Computed values

At the LDA level, tetragonal barium zirconium lead oxide (Ba$_{2}$ZrPbO$_{6}$) in I4/m (remark: doubtful: it includes the strain energy of another functional's geometry) shows an energy of mixing from BaPbO3 and BaZrO3 in the I4/mcm structure of -12.92 meV/atom.